We ran r²SCAN molecular dynamics on a recoil event initiated on the sulfur sublattice of tungsten disulphide (2H polytype, bonded to 3 W, 150-atom supercell at 0 K, r2SCAN+rVV10 lattice, recoil along [-1 0.24 0.76 0.03], 38° off a bond direction, passing 0.9 Å from the S atom 3.0 Å ahead, single trajectory at 20.6 eV recoil) and found that its potential energy over the perfect crystal's (at 39.47 fs) is 10.49 eV, its potential energy over the perfect crystal's (at 61.55 fs) is 16.34 eV, its potential energy over the perfect crystal's (at 90.28 fs) is 13.61 eV, its potential energy over the perfect crystal's (at 133.09 fs) is 13.95 eV, its potential energy over the perfect crystal's (at 199.65 fs) is 14.05 eV and its potential energy over the perfect crystal's (at 295.62 fs) is 12.16 eV.